DFT results

Crystal & Space group & System & Method & Mean density of states in a window of roughly ±0.4 eV centred on E$_{F}$ [states/eV per atom] \\
\hline
SrMg$_{11}$Pt & C2/m, no. 12 & calcium atom occupying a strontium lattice site, 1 in 4 & vdW-DF-C09 & 0.486 \\
A15 Mo$_{3}$Ge & - & cobalt atom occupying a germanium lattice site, 1 in 8 & OFR2 & 0.569 \\